formula	symmetry	functional	total (electronic + ionic) dielectric constant
LiYSTe	P3m1	PBEsol	12.3
lithium yttrium scandium selenide Li2YScSe4	P2/m	r2SCAN+D3(BJ)-ATM	19.7
cesium magnesium bismuth bromide CsMgBiBr6	P312	r²SCAN	7.6
CaCdHgF6	Imm2	PBEsol	9.5